Task: estimate the r2SCAN result for Ba2Cu2O3 in #12 (remark: without LO-TO splitting).
Answer: highest phonon wavenumber at q = 0 (without LO–TO splitting) 765 cm⁻¹